{"formula": "diamond cubic Si", "sg": "Fd-3m", "case": "Pd on Si's site, charge +1, spin 1/2, about C3v symmetry, nucleus: Si with 4 Si at 2.35 to 2.36 Å, 3.76 Å from the atom with the most spin, mean of 3 alike", "xc": "HSE06", "remark": "the isotropic part lacks core polarization", "weakest principal silicon-29 hyperfine coupling [MHz]": -15.1, "median-magnitude eigenvalue of A(²⁹Si) [MHz]": -15.7, "²⁹Si principal hyperfine coupling constant of largest magnitude [MHz]": -28.8}